Computed values

Sr3P6O6N8 [P-3], P 2p3/2 core level / HSE06 / binding energy with respect to the top of the valence band 130.89 eV
epsilon-InSe, 3d core orbital of selenium, reference: 2H-NbSe2, in space group 194 / r²SCAN / binding energy with respect to the top of the valence band 53.84 eV / core-level shift (CLS) 0.74 eV / initial-state core-level shift 0.23 eV / screening correction to the initial-state core-level shift 0.51 eV
NiO4W [#13], 4f7/2 core orbital of tungsten / HSE06 / binding energy with respect to the top of the valence band 32.53 eV
AgAsO5Sn [#15], 3d5/2 core orbital of tin / HSE06 / binding energy with respect to the top of the valence band 482.28 eV